Computed values

At the r²SCAN+rVV10 with HSE06 band edges level, Ru(0001)/layered boron nitride-type BN(0001) shows an E$_c$ − E$_F$ at the interface of 2.57 eV.

According to r²SCAN+rVV10 with HSE06 band edges, Pb(111)/YF$_3$(010) has an E$_c$ − E$_F$ at the interface of 3.41 eV.

According to r²SCAN with HSE06 band edges, CoSi2 on Si(110), with segregated Sn (remark: this method failed its lab check) has an E$_c$ − E$_F$ at the interface of 0.46 eV and an E$_F$ − E$_v$ at the interface of 0.66 eV.

At the r²SCAN+rVV10 with HSE06 band edges level, MgB$_2$(10$\bar{1}$1)/hexagonal BN(0001) (remark: this method failed a lab check: a barrier's change between two metals on one substrate) shows an E$_c$ − E$_F$ at the interface of 1.94 eV and an E$_F$ − E$_v$ at the interface of 3.58 eV.

According to r²SCAN+rVV10 with HSE06 band edges, TiS$_3$ monolayer supported on Pd(111) (remark: the sheet didn't stay whole; this method failed a lab check: a barrier's change between two contacts, against spectra) has an E$_c$ − E$_F$ at the interface of 0.387 eV and an E$_F$ − E$_v$ at the interface of 0.729 eV.

At the r²SCAN with HSE06 band edges level, AuPb2 on Si(001) (remark: this method failed its lab check) shows an E$_c$ − E$_F$ at the interface of 0.66 eV and an E$_F$ − E$_v$ at the interface of 0.46 eV.

According to r²SCAN+rVV10 with HSE06 band edges, Ir$_2$P(111)/Fe$_3$Al$_2$Si$_3$(001) (remark: this method failed a lab check: a barrier's change between two metals on one substrate) has an E$_c$ − E$_F$ at the interface of 0.84 eV and an E$_F$ − E$_v$ at the interface of 0.17 eV.

At the r²SCAN+rVV10 with HSE06 band edges level, Ir(111)/AlF$_3$(11$\bar{2}$0) shows an E$_c$ − E$_F$ at the interface of 2.35 eV.